Calculated properties

K₂ZnGeCl₆ in R3, no. 146 (+3% isotropic strain within the (101̄0) plane) was studied in r2SCAN (remark: without LO-TO splitting), where its top optical phonon equals 350 cm-1.
ordered Mg₀.₈Zn₀.₂O in Immm, no. 71 (external pressure of 4 GPa) was studied in PBEsol (remark: without LO-TO splitting), where its top optical phonon equals 624 cm-1.
BeMgZn₂S₄ in P4̄2m, no. 111 (biaxially strained by -1.5% in the (100) plane, cell otherwise fixed) was studied in MS1, where its energy relative to the unstrained cell equals 5.023 meV/atom and its mean in-plane stress, positive in tension equals -2.582 GPa.
Within PET-OMat-S+D3(BJ) (machine-learned potential), RbCaSb in P4/nmm is found to have a volume of 40 Å³/atom.
La2Pd2Ge in Immm was studied in OFR2, where its energy of formation equals -0.9 eV/atom.
GeSi3 in P-6m2 (-1% biaxial strain in the (0001) plane) was studied in r2SCAN-L, where its volume equals 20 Å³/atom.
Rb₃LaCl₆ in R3̄, no. 148 was studied in SevenNet-0 (machine-learned potential) (remark: without LO-TO splitting), where its top optical phonon equals 232 cm-1.
Within BLYP, Ni₃Sn₄ in C2/m, no. 12 (+1.2% shear deformation between [010] and [100]) is found to have a density of states within about 0.2 eV of the Fermi level of 0.426 states/eV per atom.
Within GW (G0W0 from r2SCAN), Sr₃Ga₃Ge₂SbO₁₄ in P321, no. 150 (+3% isotropic strain within the (0001) plane) is found to have a theoretical smallest direct gap of 5.473 eV.
Within r2SCAN+rVV10, Ge6SiC in R3m is found to have a volume of 20 Å³/atom.
Within HSE12, Ba₂LaBiO₆ in C2/m, no. 12 (uniaxial strain ∥ [010]: -4.5%) (remark: without LO-TO splitting) is found to have a top optical phonon of 702 cm-1.
Mg₃Ta₂NbN₆ in C2/m, no. 12 was studied in TM, where its density of states within about 0.4 eV of the Fermi level equals 0.311 states/eV per atom.
SnTaS₃Se in P3m1, no. 156 was studied in rVV10, where its elastic constant C33 equals 43.19 GPa, its elastic constant C44 equals 10.09 GPa and its Poisson's ratio (Hill average) equals 0.264.
Within HSE06, ordered In₀.₂₅Ga₀.₇₅P₀.₇₅Sb₀.₂₅ in R3m, no. 160 (+0.5% isotropic strain within the (0001) plane) is found to have a volume of 24 Å³/atom.
Within PET-MAD-S 1.6+D3(BJ) (machine-learned potential), Fr₂CuAgTiS₄ in C222, no. 21 (uniaxial strain ∥ [010]: -1%) is found to have a volume of 27 Å³/atom.
NiSi₂ in Fm3̄m, no. 225 (biaxially strained by +2.25% in the (110) plane, cell otherwise fixed) was studied in LDA, where its density of states within about 0.2 eV of the Fermi level equals 0.309 states/eV per atom, its mean Fermi velocity equals 6.818 10⁵ m/s, its energy relative to the unstrained cell equals 14.12 meV/atom and its mean in-plane stress, positive in tension equals 7.398 GPa.
Within LDA, ZrNbGe₂Sb₂ in P4mm, no. 99 (-1% isotropic strain within the (001) plane) is found to have a density of states within about 0.2 eV of the Fermi level of 0.280 states/eV per atom, an energy relative to the unstrained cell of 3.194 meV/atom and a mean in-plane stress, positive in tension of -2.651 GPa.
Ba₄Mg₂AgAuSn₄ in Imm2, no. 44 was studied in PET-OMat-S (machine-learned potential), where its volume equals 34 Å³/atom.
ordered Ga₀.₅Al₀.₅As₀.₇₅Sb₀.₂₅ in Fmm2, no. 42 was studied in PBEsol (remark: doubtful), where its static permittivity equals 15.
MgCu2O4 in I41/a was studied in r2SCAN0, where its theoretical smallest direct gap equals 3.013 eV.
PtTe₅ in Cmmm, no. 65 (external pressure of 4.5 GPa) was studied in optB88-vdW, where its lowest optical phonon at the zone centre (negative if imaginary) equals 22.15 cm⁻¹.
Sn5SSe2Te2 in R3m was studied in r2SCAN (remark: doubtful: the gap is so narrow that the bands may be inverted), where its hole mass (harmonic mean over directions) equals 2.024 m_e.
Be₂Al₂Si₂P₅N in P1, no. 1 was studied in HSE06, where its theoretical band gap equals 1.7 eV.
Ag₂CrInO₄ in C2/m, no. 12 was studied in PBEsol (remark: not the ground state; doubtful: the gap is so narrow that the bands may be inverted), where its mean electron mass equals 0.67 m_e.